When monoclinic SrRa₅Se₆ (C2/m) is calculated with r²SCAN+rVV10, the calculated least direct gap is 2.60 eV and the calculated band gap with spin-orbit coupling is 2.36 eV.
We ran HSE06 on tetragonal SnPbCa₂Te₄ (P4/mmm) and found that its calculated least direct gap is 0.75 eV and its calculated band gap with spin-orbit coupling is 0.00 eV.
We ran r2SCAN on rhombohedral YbO₃H₃ (R-3) and found that its calculated least direct gap is 0.85 eV and its calculated band gap with spin-orbit coupling is 0.64 eV.
We ran HSE06 on KLaMnTe3 (Cmcm) and found that its calculated least direct gap is 2.42 eV and its calculated band gap with spin-orbit coupling is 2.14 eV.